Al2In3PSb4 [R3m, no. 160], +3% biaxial strain in the (0001) plane
functional: DFT (r2SCAN)
unit cell dimension a: 4.572 Å
unit-cell edge length c: 53.41 Å
ρ: 4.722 g/cm³
mean nearest-neighbour distance: 2.676 Å
minimum distance from P to its nearest neighbors: 2.364 Å
longest P bond length in the first coordination shell: 2.729 Å

Hg2SeTe3Zn2 [Pmm2, no. 25]
functional: DFT (LDA)
K0: 53 GPa

Ga3InPSb3 [Pmm2, no. 25]
functional: DFT (r2SCAN)
remark: without LO-TO splitting
top zone-centre optical mode: 311 1/cm

CuGeIn2Sr [I4mm, no. 107]
functional: DFT (r2SCAN)
ρ: 6.561 g/cm³
mean nearest-neighbour distance: 2.693 Å
unit cell dimension a: 4.472 Å
unit-cell edge length c: 11.47 Å
average of the 5 shortest interatomic distances from the Cu site: 2.618 Å

Be2BiLi2P [P4mm, no. 99]
functional: PET-OMat-S (machine-learned potential)
cell volume per atom: 16.1 Å3/atom

LaYPt2 [Amm2], +1.6% biaxial strain in the (001) plane
functional: MACE-MPA-0 (machine-learned potential)
energy difference ΔE with respect to the unstrained lattice: 4.240 meV/atom
avg. in-plane stress (+ = tension): 1.724 GPa

InLiPtTi [F-43m, no. 216]
functional: DFT (LDA)
computed bandgap energy: 1.06 eV

KRbS4Sb2 [C2, no. 5]
functional: DFT (LDA)
mh* (harmonic average over directions): 1.362 mₑ